Simulation summary

According to r2SCAN, FeIr2 (space group P-3m1) (uud state) has a calculated band gap of 0.00 eV.